First-principles data

Within r2SCAN, Zr diffusion along the Σ5 (310)[001] symmetric tilt grain boundary in fcc Rh (remark: this method missed its lab check) is found to have an energy of the substitutional Zr above the most stable state of Zr there of 0.00 eV and an energy of the Zr interstitial or interstitialcy above the most stable state of Zr there of 0.87 eV.